Formula & Space group & Theory & Computed energy gap [eV] \\
\hline
Ba$_2$CoCuN$_2$ & #47 & vdW-DF2 & 0.00 \\
CaMg & Pnma & hybrid DFT (HSE06) & 0.00 \\